DFT results

| Crystal | Case | Method | Remark | Result |
|---|---|---|---|---|
| a-Si3N4 slab terminated by NH2 (4.3 nm⁻²) and NH (4.3 nm⁻²) | dichlorobis(cyclopentadienyl)hafnium adsorbed on a full inhibitor layer of acetylacetone (enol) (bound by Hacac + NH2* → C5H7O2* + NH3; 3.4 per nm²), in-plane cell area 1.16 nm² | transition-state theory on r2SCAN+rVV10 | not checked against measurements; one patch of a glass that a learned potential made; the slab has a lower form; with estimated vibrations | Arrhenius activation energy Ea,des for desorption of the intact molecule, T = 250 °C 0.62 eV; log10 of the attempt frequency for molecular desorption in s⁻¹ at 250 °C 17.6; log10(k_des/s⁻¹) for molecular desorption at 150 °C 10.2; log10(k_des/s⁻¹) for molecular desorption at 250 °C 11.7; log10(k_des/s⁻¹) for molecular desorption at 350 °C 12.6 |
| bare W(110) slab | Mo(CO)6 adsorbed, in-plane cell area 1.13 nm² | transition-state theory on r2SCAN+rVV10 | the adsorbed molecule has a nearly broken bond | Arrhenius activation energy Ea,des for desorption of the intact molecule, T = 250 °C 5.56 eV; log10 of the attempt frequency for molecular desorption in s⁻¹ at 250 °C 19.9; log10(k_des/s⁻¹) for molecular desorption at 150 °C -46.4; log10(k_des/s⁻¹) for molecular desorption at 250 °C -33.7; log10(k_des/s⁻¹) for molecular desorption at 350 °C -25.1; log10(k_des/s⁻¹) for molecular desorption at 450 °C -18.9 |
| methylated amorphous SiO2 (a model of SiOCH), with 2.8 Si-CH3 and 1.4 OH per nm² | (ethylcyclopentadienyl)(pyrrolyl)ruthenium adsorbed on a full inhibitor layer of acetic acid (bound by AcOH + OH* → C2H3O2* + H2O; 0.7 per nm²), 1.45 nm² cell | transition-state theory on HSE06-D3(BJ)//r2SCAN+rVV10 | not checked against measurements; one patch of a glass that a learned potential made; the slab may have a lower form; with estimated vibrations | Arrhenius activation energy Ea,des for desorption of the intact molecule, T = 250 °C 0.64 eV; log10(k_des/s⁻¹) for molecular desorption at 150 °C 10.3; log10(k_des/s⁻¹) for molecular desorption at 250 °C 11.7; log10(k_des/s⁻¹) for molecular desorption at 350 °C 12.7 |
| amorphous Al2O3 with 7.2 OH per nm² | Mo(C6H6)2 adsorbed on a full inhibitor layer of aniline (bound by aniline + OH* → C6H6N* + H2O; 4.5 per nm²), 1.11 nm² cell | transition-state theory on r2SCAN+rVV10 | not checked against measurements; a structure isn't fully relaxed; one patch of a glass that a learned potential made; the slab has a lower form; with estimated vibrations | Arrhenius activation energy Ea,des for desorption of the intact molecule, T = 250 °C 0.48 eV; log10 of the attempt frequency for molecular desorption in s⁻¹ at 250 °C 16.4; log10(k_des/s⁻¹) for molecular desorption at 150 °C 10.7; log10(k_des/s⁻¹) for molecular desorption at 250 °C 11.9; log10(k_des/s⁻¹) for molecular desorption at 350 °C 12.6 |
| amorphous TiO2 film surface with an areal OH density of 4.1/nm² | MoO2Cl2 adsorbed on a full inhibitor layer of bis(dimethylamino)dimethylsilane (bound by SiMe2(NMe2)2 + H* → SiC4H12N* + C2H7N; 2.0 per nm²), less one molecule per cell,, in-plane cell area 1.46 nm² | transition-state theory on optB88-vdW//r2SCAN+rVV10 | not checked against measurements; one patch of a glass that a learned potential made; with estimated vibrations | Arrhenius activation energy Ea,des for desorption of the intact molecule, T = 400 °C 1.02 eV; log10(k_des/s⁻¹) for molecular desorption at 250 °C 7.5; log10(k_des/s⁻¹) for molecular desorption at 400 °C 9.7; log10(k_des/s⁻¹) for molecular desorption at 550 °C 11.1 |
| bare Ru(0001) slab | RuO4 adsorbed on a full inhibitor layer of thiophene (bound by thiophene → C4H4S*; 2.5 per nm²), less one molecule per cell,, in-plane cell area 1.57 nm² | transition-state theory on rev-vdW-DF2//r2SCAN+rVV10 | not checked against measurements; with estimated vibrations | Arrhenius activation energy Ea,des for desorption of the intact molecule, T = 250 °C 3.30 eV; log10(k_des/s⁻¹) for molecular desorption at 150 °C -21.6; log10(k_des/s⁻¹) for molecular desorption at 250 °C -14.0; log10(k_des/s⁻¹) for molecular desorption at 350 °C -9.0 |
| bare (100) face of TiN | Mo(C6H6)2 adsorbed on a full inhibitor layer of aniline (bound by aniline → C6H6N* + ½ H2; 4.5 per nm²), in-plane cell area 1.78 nm² | transition-state theory on optB88-vdW//r2SCAN+rVV10 | not checked against measurements; a structure isn't fully relaxed; with estimated vibrations | Arrhenius activation energy Ea,des for desorption of the intact molecule, T = 250 °C 0.62 eV; log10(k_des/s⁻¹) for molecular desorption at 150 °C 9.0; log10(k_des/s⁻¹) for molecular desorption at 250 °C 10.5; log10(k_des/s⁻¹) for molecular desorption at 350 °C 11.4 |
| bare WC(0001), ending in W | (dimethylamino)trimethylsilane adsorbed, in-plane cell area 0.88 nm² | transition-state theory on rev-vdW-DF2//r2SCAN+rVV10 | not checked against measurements; a lower, reacted state exists | Arrhenius activation energy Ea,des for desorption of the intact molecule, T = 250 °C 1.09 eV; log10(k_des/s⁻¹) for molecular desorption at 150 °C 6.2; log10(k_des/s⁻¹) for molecular desorption at 250 °C 8.7; log10(k_des/s⁻¹) for molecular desorption at 350 °C 10.4; log10(k_des/s⁻¹) for molecular desorption at 450 °C 11.6 |
| amorphous HfO2 with 6.7 OH per nm² | H2O adsorbed on a full inhibitor layer of butylphosphonic acid (bound by BuPO3H2 + OH* → PC4H10O3* + H2O; 3.3 per nm²), 1.19 nm² cell | transition-state theory on ωB97M-V//r2SCAN+rVV10 | r2SCAN+rVV10 missed its lab check on layers' densities and losses; includes a rearrangement of the surface; one patch of a glass that a learned potential made | Arrhenius activation energy Ea,des for desorption of the intact molecule, T = 250 °C 0.74 eV; log10(k_des/s⁻¹) for molecular desorption at 150 °C 8.3; log10(k_des/s⁻¹) for molecular desorption at 250 °C 10.0; log10(k_des/s⁻¹) for molecular desorption at 350 °C 11.1; log10(k_des/s⁻¹) for molecular desorption at 450 °C 11.9 |
| clean C54-TiSi2(001) | trimethoxy(propyl)silane adsorbed, in-plane cell area 1.57 nm² | transition-state theory on rev-vdW-DF2//r2SCAN+rVV10 | not checked against measurements; a lower, reacted state exists; includes a rearrangement of the surface; the slab has a lower form | Arrhenius activation energy Ea,des for desorption of the intact molecule, T = 250 °C 1.93 eV; log10(k_des/s⁻¹) for molecular desorption at 150 °C -1.9; log10(k_des/s⁻¹) for molecular desorption at 250 °C 2.5; log10(k_des/s⁻¹) for molecular desorption at 350 °C 5.5; log10(k_des/s⁻¹) for molecular desorption at 450 °C 7.6 |
| bare Pt(111) | MoCl5 adsorbed on a full inhibitor layer of acetic acid (bound by AcOH → C2H3O2* + ½ H2; 7.2 per nm²), 1.67 nm² cell | transition-state theory on optB88-vdW//r2SCAN+rVV10 | not checked against measurements; each molecule is taken to wait as the bound ion; the adsorbed precursor is ionized, so this holds only at about one per cell; with estimated vibrations | Arrhenius activation energy Ea,des for desorption of the intact molecule, T = 400 °C 1.21 eV; log10(k_des/s⁻¹) for molecular desorption at 250 °C 5.2; log10(k_des/s⁻¹) for molecular desorption at 400 °C 7.8; log10(k_des/s⁻¹) for molecular desorption at 550 °C 9.4 |
| bare Cu(111) slab | bis(ethylcyclopentadienyl)ruthenium adsorbed, in-plane cell area 0.88 nm² | transition-state theory on optB88-vdW//r2SCAN+rVV10 | not checked against measurements | Arrhenius activation energy Ea,des for desorption of the intact molecule, T = 250 °C 1.11 eV; log10(k_des/s⁻¹) for molecular desorption at 150 °C 3.6; log10(k_des/s⁻¹) for molecular desorption at 250 °C 6.1; log10(k_des/s⁻¹) for molecular desorption at 350 °C 7.8; log10(k_des/s⁻¹) for molecular desorption at 450 °C 9.0 |
| model native oxide of W: a-WO3, 4.1 OH nm⁻² | tricarbonyl(trimethylenemethane)ruthenium adsorbed on a full inhibitor layer of acetic acid (bound by AcOH + OH* → C2H3O2* + H2O; 3.4 per nm²), less one molecule per cell,, in-plane cell area 1.46 nm² | transition-state theory on HSE06-D3(BJ)//r2SCAN+rVV10 | not checked against measurements; one patch of a glass that a learned potential made; with estimated vibrations | Arrhenius activation energy Ea,des for desorption of the intact molecule, T = 250 °C 0.79 eV; log10(k_des/s⁻¹) for molecular desorption at 150 °C 8.2; log10(k_des/s⁻¹) for molecular desorption at 250 °C 10.0; log10(k_des/s⁻¹) for molecular desorption at 350 °C 11.2 |
| amorphous Ta2O5 with 4.7 OH per nm² | RuO4 adsorbed, 1.27 nm² cell | transition-state theory on rev-vdW-DF2//r2SCAN+rVV10 | not checked against measurements; one patch of a glass that a learned potential made; the slab has a lower form | Arrhenius activation energy Ea,des for desorption of the intact molecule, T = 250 °C 0.41 eV; log10(k_des/s⁻¹) for molecular desorption at 150 °C 10.7; log10(k_des/s⁻¹) for molecular desorption at 250 °C 11.7; log10(k_des/s⁻¹) for molecular desorption at 350 °C 12.3; log10(k_des/s⁻¹) for molecular desorption at 450 °C 12.8 |
| amorphous InGaZnO4 film surface with an areal OH density of 6.9/nm² | MoO2Cl2 adsorbed on a full inhibitor layer of (dimethylamino)trimethylsilane (bound by SiMe3(NMe2) + H* → SiC3H9* + C2H7N; 3.4 per nm²), less one molecule per cell,, in-plane cell area 1.16 nm² | transition-state theory on rev-vdW-DF2//r2SCAN+rVV10 | not checked against measurements; one patch of a glass that a learned potential made; the slab has a lower form; with estimated vibrations | Arrhenius activation energy Ea,des for desorption of the intact molecule, T = 400 °C 0.97 eV; log10(k_des/s⁻¹) for molecular desorption at 250 °C 7.6; log10(k_des/s⁻¹) for molecular desorption at 400 °C 9.7; log10(k_des/s⁻¹) for molecular desorption at 550 °C 11.0 |
| wurtzite CoO(0001) with 5.7 bridging OH per nm² (a model of cobalt's native oxide) | tetrakis(dimethylamido)hafnium adsorbed on a full inhibitor layer of aniline (bound by aniline + OH* → C6H6N* + H2O; 3.6 per nm²), less one molecule per cell,, 1.40 nm² cell | transition-state theory on optB88-vdW//r2SCAN+rVV10 | not checked against measurements; this method nearly closes the oxide's gap; with estimated vibrations | Arrhenius activation energy Ea,des for desorption of the intact molecule, T = 250 °C 1.12 eV; log10(k_des/s⁻¹) for molecular desorption at 150 °C 5.7; log10(k_des/s⁻¹) for molecular desorption at 250 °C 8.3; log10(k_des/s⁻¹) for molecular desorption at 350 °C 10.0 |
| hydroxylated monoclinic ZrO2(-111), with 4.5 bridging OH per nm² | Mo(CO)6 adsorbed, 1.33 nm² cell | transition-state theory on ωB97M-V//r2SCAN+rVV10 | not checked against measurements | Arrhenius activation energy Ea,des for desorption of the intact molecule, T = 250 °C 0.64 eV; log10(k_des/s⁻¹) for molecular desorption at 150 °C 9.3; log10(k_des/s⁻¹) for molecular desorption at 250 °C 10.8; log10(k_des/s⁻¹) for molecular desorption at 350 °C 11.8; log10(k_des/s⁻¹) for molecular desorption at 450 °C 12.5 |